First-principles data

According to r2SCAN, Nb6C5N in P-31m has a cell volume per atom of 11.1 Å³ per atom. According to r2SCAN, V8Cr3W in C2/m has a cell volume per atom of 13.0 Å³ per atom. According to PBEsol, STe4Zn5 in Imm2, orthorhombic has a cell volume per atom of 26.0 Å³ per atom. According to r2SCAN, Ti2NbAl3 in P-3m1 has a cell volume per atom of 16.3 Å³ per atom. According to PBEsol, ScAsTe in P4/nmm has a cell volume per atom of 21.3 Å³ per atom. At the PET-OMAD-S (machine-learned potential) level, W2P3 in C2/m shows a cell volume per atom of 15.2 Å³ per atom. According to PBEsol, Li2S4SiZn in I-4, tetragonal has a cell volume per atom of 19.0 Å³ per atom. At the HSE06 level, Cu3NiAl4 in P4/mmm shows a cell volume per atom of 12.8 Å³ per atom.